{"compound": "diamond (C)", "system": "sulfur substitutional next to a boron substitutional, in its lowest form at each charge", "method": "r²SCAN", "relaxation volume for q = -1, EF at the VBM [Å^3]": 10.4, "relaxation volume at charge -1, Fermi level at the bottom of the conduction band [Å^3]": 9.6, "(dE_f/dε_∥)_min over orientations, (001) biaxial strain, tension positive, q = -1, EF = E_VBM [meV/%]": -826, "(dE_f/dε_∥)_max over orientations, (001) biaxial strain, tension positive, q = -1, EF = E_VBM [meV/%]": -374, "strain derivative of the defect formation energy for uniaxial stress along [110] (tensile strain positive), charge state -1, EF at the VBM, minimum over defect orientations [meV/%]": -654, "maximum strain derivative of the defect formation energy over orientations, uniaxial tension along [110], charge state -1, Fermi level at the VBM [meV/%]": -161}
{"compound": "wurtzite GaN", "system": "zinc incorporated on the gallium sublattice next to cadmium incorporated on the gallium sublattice, in its lowest form at each charge", "method": "HSE", "remark": "the pair may not be bound; not checked against measurements", "relaxation volume for q = -2, EF at the VBM [Å^3]": 11.2, "relaxation volume at charge -2, Fermi level at the bottom of the conduction band [Å^3]": -1.0, "dΔE_f/dε for (001) in-plane biaxial strain (positive in tension), q = -2, εF = 0 at the VBM [meV/%]": -174, "strain derivative of the defect formation energy for uniaxial stress along [100] (tensile strain positive), charge state -2, EF at the VBM, minimum over defect orientations [meV/%]": -60, "maximum strain derivative of the defect formation energy over orientations, uniaxial tension along [100], charge state -2, Fermi level at the VBM [meV/%]": -57}